Calculated properties

Mo₂PbSrO₈ (space group #82)
functional: HSE06
computed band-gap energy: 4.2 eV

LuAu5 (space group F-43m)
functional: HSEsol
computed band-gap energy: 0.0 eV

YCaNO (space group #123)
functional: HSE06
computed band-gap energy: 1.8 eV

YLiTe₂ (space group #141)
functional: r2SCANh
computed band-gap energy: 1.8 eV

CdI2-type SiS₂, at 1.5 gigapascals
functional: LDA (VWN)
computed band-gap energy: 1.1 eV

AuKCs₃I₂Cl (space group #6)
functional: DD-r2SCANH
computed band-gap energy: 5.3 eV

InLiF₄ (space group #65), at the lattice parameters of LiGaF₄
functional: HSE12
computed band-gap energy: 7.6 eV

HgCu₂BrCl₂I (space group #1), (001) biaxial strain, ε = -0.8%
functional: DD-RSH-CAM
computed band-gap energy: 2.9 eV

Nb₂Ta₂AsN₃ (space group #25), (001) biaxial strain, ε = +1.6%
functional: HSE06
computed band-gap energy: 0.5 eV

GaSc₂N₃ (space group #71), (001) biaxial strain, ε = +2.4%
functional: rev-vdW-DF2
computed band-gap energy: 0.9 eV

Zn₂PdHf (space group #216)
functional: HSE12
computed band-gap energy: 0.0 eV

CuSiAsSe (space group R3m), on the lattice of CuSiAsS
functional: TPSS
computed band-gap energy: 0.0 eV

ZrY₄ (space group #87)
functional: HSE06
computed band-gap energy: 0.0 eV

Zr₂MgN (space group #160)
functional: HSE06
computed band-gap energy: 0.0 eV

Ga₂Se₂Te (space group #166), +1% biaxial (0001) strain at constant perpendicular cell length
functional: LDA
computed band-gap energy: 0.0 eV

Nb₄W₂C₅Si (space group #156)
functional: AM05
computed band-gap energy: 0.0 eV

TiSi₂ (space group #11)
functional: HSE06
computed band-gap energy: 0.0 eV
experimental value: TiSi2 (ε): band gap = 0 eV (metallic, no gap)

Cs₂O₈IBr (space group #119)
functional: r2SCAN+D3(BJ)-ATM
computed band-gap energy: 3.3 eV

Ti₃ZrGe₂ (space group #107)
functional: optB88-vdW
computed band-gap energy: 0.0 eV

cubic Sr2Si (space group Fm-3m), -1.6% biaxial strain in the (001) plane
functional: GAM
computed band-gap energy: 0.2 eV

BeCdGe2As4 (space group I-4), +1% uniaxial strain along [001]
functional: HSE06
computed band-gap energy: 1.0 eV

Cd₂MgS₂Se (space group #119), +2.4% biaxial (001) strain at constant perpendicular cell length
functional: TASK
computed band-gap energy: 2.8 eV

MgGeSe₂ (space group #164)
functional: optB88-vdW
computed band-gap energy: 0.9 eV

ZnV (space group #11)
functional: HSE06
computed band-gap energy: 0.0 eV